Simulation summary

InGaZnO4 (amorphous, low density, 5.53 g/cm³), O atom (neighbours Ga at 1.91 Å (which has 5 O), Zn at 1.92 Å (4 O), In at 2.13 Å (5 O)), quenched sample no. 2, free of defects
functional: HSE06 ΔSCF on r²SCAN geometries
remark: not checked against measurements; a learned potential made the glass
core-level O 1s binding-energy shift (relative to its element's mean in the defect-free film): -0.60 eV

first intermediate in the aqueous cleavage of the Si-O bond of Si(OH)3-OH by acetic acid, 3 further explicit waters, etchant at 1 mol/L, associative path; at this point: adduct
functional: ωB97M-V/SMD//B3LYP-D4
Si-O Wiberg bond order (bond to the leaving group): 0.71
intrinsic atomic orbital charge on the central Si: 1.88 e
intrinsic atomic orbital charge on the leaving O: -0.91 e

pair of neutral I and Xe atoms in vacuum, lowest electronic state obtained, classical binary collision, repulsive part of the potential only, energy in the centre-of-mass frame
functional: scalar-relativistic Hartree-Fock
remark: not checked against measurements
momentum-transfer cross section (at 100 eV): 6.72 Å²
momentum-transfer cross section (at 300 eV): 4.08 Å²
momentum-transfer cross section (at 1000 eV): 2.22 Å²
momentum-transfer cross section (at 3000 eV): 1.16 Å²

monoclinic HfO2 in P21/c, C on O's site, charge +1, spin 1/2, on the O site with 3 Hf at a mean 2.08 Å, about C1 symmetry, nucleus: Hf with 7 O at 2.05 to 2.24 Å, 3.03 Å from the atom with the most spin
functional: r²SCAN on HSE06 geometries
net spin on the atom (in its Voronoi cell): 0.009 electrons

surface dissociation step HN(CH3)2* + * → N(CH3)2* + H* on Ni/Si-terminated NiSi(111)
functional: rev-vdW-DF2
remark: this method missed its lab check
activation barrier from the adsorbed reactant: 0.81 eV
energy of the transition state relative to the gas-phase reactant: -0.74 eV

bare W(110) surface, one impact of a neutral 25 eV F atom, impact along the surface normal, target point offset 0.1 Å from the highest W, initial lateral distances 0.10 Å to top W and 1.48 Å to subsurface W (2.1 Å deep), substrate temperature 0 K, depths referenced to the highest host atom, positive inward
functional: r²SCAN molecular dynamics
remark: the pseudopotentials make the closest collision's repulsion too high; one trajectory, not a mean
kinetic energy of the projectile (at 23.2 fs): 20.22 eV

a-SiO2 (4.1 Si-CH3/nm²), surface Si atom (bonded to 4 O; 2.2 Å below the adsorbate-free surface's top heavy atom) beside reacted hexafluorobutadiene (split into C5H3F5 (with CH3 from the slab, with no bond to the surface) and F (on Si)), adsorbed at an areal density of 0.69/nm²
functional: r²SCAN+rVV10
remark: one small patch, and a learned potential made the glass; other products may be lower
shortest bond length Si-O: 1.60 Å
longest bond length Si-O: 1.64 Å

gaseous TiMeCl2, name: dichloro(methyl)titanium
functional: binary-encounter-Bethe (BEB) theory on Hartree-Fock orbitals with an ωB97M-V threshold
remark: not checked against measurements; Hartree-Fock's electronic state may differ from DFT's
total electron-impact ionization cross section at 70 eV: 12.3 Å²
total electron-impact ionization cross section at 100 eV: 11.9 Å²
total electron-impact ionization cross section at 200 eV: 9.43 Å²
total electron-impact ionization cross section at 500 eV: 5.52 Å²
total electron-impact ionization cross section at 1000 eV: 3.34 Å²